Computed values

| formula | space group | case | theory | result |
|---|---|---|---|---|
| orthorhombic Ca₂PO₃N | Pnma, orthorhombic | oxygen 1s core state | HSE06 | BE relative to the VBM 528.71 eV |
| triclinic NaLi₂BP₂O₈ | P1̄, triclinic | mobile electrons | HSE06 + SOC | peak thermoelectric power factor per relaxation time at 300 K 3.2 ×10¹⁰ W/(m K² s); peak thermoelectric power factor per relaxation time at 600 K 8.8 ×10¹⁰ W/(m K² s); peak thermoelectric power factor per relaxation time at 900 K 16 ×10¹⁰ W/(m K² s) |
| monoclinic K₂Ca₃Si₃O₁₀ | C2/c, monoclinic | at 300 K | r2SCAN | median phonon MFP for thermal transport 3.8 nm; median speed of heat-carrying phonons 2.9 km s⁻¹; median lifetime of heat-carrying phonons 1.4 ps |
| monoclinic NaHSO₄·H₂O | Cc, monoclinic | - | r2SCAN | powder d_eff 0.33 pm/V; d_max for E(2ω) ∥ E(ω) 0.43 pm/V; Miller δ 0.219 pm/V |
| orthorhombic CuGaTeS | I2₁2₁2₁, orthorhombic | - | r2SCAN | k²_max (thickness-shear mode) 0.1 %; maximum e31,f of a clamped film 0.09 C m⁻²; maximum harvesting FOM (e31,f)²/(ε_0ε_r) 0.07 GPa |
| orthorhombic PbAl₂S₄ | Cccm, orthorhombic | - | r2SCAN | static dielectric constant 35.6 |
| hexagonal close-packed Zr | - | - | r2SCAN | (1/ρ)(dρ/dT) at 300 K 0.35 % per K; volume resistivity at 77 K 8.0 uOhm cm; 8 nm wire resistivity at 300 K along the best of three axes 54 uOhm cm; 300 K current-weighted mean free path of conduction electrons 3.9 nm; Drude relaxation time at 300 K 7.0 fs; electronic part of the thermal conductivity at 300 K derived from the electrical resistivity via the W–F law 17 W/(m·K) |
| WO3 | P212121 | - | r2SCAN | W phonon band center 204 cm⁻¹; O phonon band center 472 cm⁻¹ |